First-principles data

At the HSE06 level, the $\mathrm{In_{Hf}}$–$\mathrm{La_{Hf}}$ center in monoclinic HfO$_2$ shows a defect magnetic moment μ in the q = -2 state of 0 Bohr magnetons.